DFT-r2SCAN predicts that a neutral Ni-on-Cu antisite in L10 NiCu [P4/mmm] (32-atom cell) (remark: doubtful) has a density of states within about 0.4 eV of the Fermi level of 0.950 states/eV per atom and a spin polarisation near the Fermi level of -54.72 %.
PET-OMat-S+D3(BJ) (machine-learned potential) gives a Fe dopant on a Mo site (Fe$_{Mo}$) in ordered W$_{0.5}$Mo$_{0.5}$Se$_2$ [P$\bar{6}$m2, #187] (1 in 4) a substitution energy of 1.95 eV.
DFT (LDA) predicts that a neutral N interstitial in α-Zr [P63/mmc] (36-atom cell, from the pure elements) (remark: doubtful: it includes the strain energy of another functional's geometry) has a defect formation energy of -4.84 eV.
DFT-PBEsol gives a neutral vacancy on the K sublattice (V$_{K}$) (14-fold site) in K$_3$Au$_3$Sb$_2$ [R$\bar{3}$m, #166] (32-atom cell) a mean outward shift of the defect site's first shell of neighbours of -0.060 Å and a largest shift of a host atom of 0.511 Å.
LAK gives 3R-MoS$_2$ [R3m, #160] (remark: doubtful) a mean electron mass of 0.68 m_e. Experimentally, MoS2 (P63/mmc) has an electron mass of 0.85 m_e (approximate, electron-doped surface layer, density of order 1e13 cm-2, ARPES).
MACE-MPA-0 (machine-learned potential) gives Co$_6$Ni$_2$SiGe$_3$ [Pm, #6] an energy of formation of -0.26 eV/atom.
DFT-PBE predicts that C substituting for N in Hf2N2S [P-3m1] (16.7% C) (remark: doubtful) has a net spin moment of the cell of 0.139 μB and a largest spin moment on one atom of 0.036 μB.
HSE06@PBE gives BiSeCl(010) surface [Pnma, #62] (6.2 Å film) an electron affinity of 4.07 eV.
DFT-PBEsol predicts that an In dopant on a Si site (In$_{Si}$) (site 1 of 2) in MgZnSi$_2$O$_6$ [R3, #146] (1 in 8) has a substitution energy of 6.79 eV.
rSCAN predicts that diamond-cubic Ge(110) surface [Fd$\bar{3}$m, #227] (10.0 Å film, hydrogen-capped) (remark: doubtful: it includes the strain energy of another functional's geometry) has a surface energy relative to the bulk and H2 molecules of 0.339 J/m².
rev-vdW-DF2 predicts that MoWSeTe$_3$ [Pmm2, #25] has a mean electron mass of 0.55 m_e.
DFT-PBEsol predicts that a neutral vacancy on the Cd sublattice (V$_{Cd}$) in ordered CdS$_{0.5}$Se$_{0.5}$ [P$\bar{4}$m2, #115] (32-atom cell) (remark: doubtful: the moment doesn't fit the electron count, so bands are partly filled on this k-mesh) has a theoretical widest gap near the Fermi level of 0.668 eV and a theoretical gap between filled and empty levels of 0.000 eV.